Calculations on the CoAu3Cu2Sn6(1 0 0) surface in C2/m, no. 12 (6.5 Å thick film) with DFT-PBEsol yield a mean density of states in a window of roughly ±0.2 eV centred on E_F of 0.560 states/eV per atom.